DFT results

According to r²SCAN+U, CaVF<sub>5</sub> in C2/c, #15 has a V–F nearest-neighbor distance of 1.89 Å and a Ca–F nearest-neighbor distance of 2.21 Å. At the r2SCAN level, Ba<sub>4</sub>AgGa<sub>3</sub> in Pmm2, #25 shows an Ag–Ga nearest-neighbor distance of 2.59 Å, a distance between nearest gallium atoms of 2.60 Å and a Ba–Ga nearest-neighbor distance of 3.45 Å.